Calculated properties

Compound & Symmetry & Method & Result \\
\hline
C13H18N4O2 & P-1 & DFT-HSE06 & theoretical minimum direct band gap 4.85 eV; theoretical SOC-corrected band gap 4.85 eV \\
Fe$_{7}$Ti$_{3}$O$_{15}$ & Cc & DFT-HSE06 & theoretical minimum direct band gap 1.33 eV \\